Crystal  Symmetry  Method  Result
AgSe₂  Pnnm  r²SCAN  average volume per atom 23.5 Å³/atom
HgMn₄Cl₈  C2/m  r²SCAN+U  net spin moment 0.00 μ_B/atom
Ga₂Se₅  I4/m  r²SCAN+rVV10  modulus of rigidity 26.9 GPa; E 62.3 GPa; ν 0.16; crystal density 5.21 g/cm3; bulk modulus (K) 28.4 GPa; universal anisotropy index A^U 0.43
D022 TiAl3  I4/mmm  r²SCAN  small-sphere absorption in water over the 400–700 nm range 8.7 μm²/μm³; small-sphere absorption in water over the 700–1350 nm range 4.7 μm²/μm³
Rb2MnZrS4  Fddd  r²SCAN+rVV10  average QTAIM atomic volume of Rb 30.4 Å³; average QTAIM atomic volume of Mn 14.1 Å³; average QTAIM atomic volume of Zr 14.7 Å³; average QTAIM atomic volume of S 38.2 Å³
MoGeSi  P4/nmm  r²SCAN  density of electronic states at ε_F 0.12 per eV per atom
Ca₂AuZnSn₂  P6̄m2  r²SCAN  CIELAB lightness 83; CIELAB red-green coordinate a* -7; CIELAB yellow-blue coordinate b* 11; CIE 1976 a,b chroma 13
BaSr  P21/m  r²SCAN  elastic stiffness constant C44 8.4 GPa; elastic stiffness constant C55 5.3 GPa; elastic stiffness constant C66 5.5 GPa; elastic stiffness constant C15 0.0 GPa; elastic stiffness constant C25 -3.5 GPa; elastic stiffness constant C35 3.6 GPa
Ti₂Fe₂Ir₂InGa  P4̄m2  r²SCAN  NN Ir–Ga separation 2.61 Å; NN Ti–Ir separation 2.61 Å; NN Ti–Fe separation 2.63 Å; NN Fe–In separation 2.71 Å
Sr₆AlSi₂  C2/m  r²SCAN  net spin moment 0.05 μ_B/atom
C₁₀H₁₆Li₄N₂O₁₀  P1̄  r²SCAN+rVV10  principal component of the electric field gradient at the nitrogen site -11.6 ×10²¹ V/m²; asymmetry parameter of the electric field gradient at N 0.03; absolute value of the nuclear quadrupole coupling constant of nitrogen 5.75 MHz; highest nuclear quadrupole resonance frequency of nitrogen 4.35 MHz
Tb2Co3Ge5  Ibam  r²SCAN  elastic stiffness constant C11 220 GPa; elastic stiffness constant C12 99.8 GPa; elastic stiffness constant C13 72.0 GPa; elastic stiffness constant C22 199 GPa; elastic stiffness constant C23 95.7 GPa; elastic stiffness constant C33 173 GPa
Cr₂N  Pbcn  r²SCAN  principal component of the electric field gradient at the chromium site 3.29 ×10²¹ V/m²; asymmetry parameter of the electric field gradient at Cr 0.44; absolute value of the nuclear quadrupole coupling constant of chromium 11.9 MHz; highest nuclear quadrupole resonance frequency of chromium 6.16 MHz; principal component of the electric field gradient at the nitrogen site -0.79 ×10²¹ V/m²; asymmetry parameter of the electric field gradient at N 0.53
ScAsO₃  C2/c  r²SCAN  E_form -2.53 eV per atom
Cs₂GaAlSe₄  C2  r²SCAN+rVV10  average volume per atom 33.3 Å³/atom
Ag₂AsCl₅  P1  r²SCAN+rVV10 shifted to the HSE06 gap  static index of refraction (electronic only) 2.05; high-frequency relative permittivity 4.18; real part of the complex refractive index at 589 nm 2.12; long-wavelength birefringence 0.113; Δn at 589 nm 0.149; Abbe coefficient 19